Computed values

Sn6SSe2Te3 (space group C2/m), +1% biaxial strain in the (001) plane by DFT (LDA) -> calculated energy band gap 0.00 eV
AlGa5N6 (space group P3m1), under uniaxial strain of +0.5% in the [11-20] direction by PBE0@PBE -> calculated energy band gap 4.11 eV
Al4NPAs2 (space group Cm), -3% biaxial strain in the (001) plane by DFT-r2SCAN -> calculated energy band gap 0.32 eV
Ge2Ni3PtSi2 (space group Pm) by DFT-r2SCAN -> calculated energy band gap 0.00 eV
Li2NbO6Ta (space group R3), -0.75% (0001) biaxial strain by GLLB-SC -> calculated energy band gap 6.70 eV
stannite CuInSe4Zn2 by DFT-HSE06 -> calculated energy band gap 1.29 eV
HfTi2ZrSi4 (space group Pmmm) by optB86b-vdW -> calculated energy band gap 0.00 eV
WMo2S4Se2 (space group Cm) by DFT (LDA) -> calculated energy band gap 0.75 eV